* CdZnSSe in P3m1, at 4 GPa: Stillinger-Weber (force field) lowest optical phonon at the zone centre (negative if imaginary) 58.02 cm⁻¹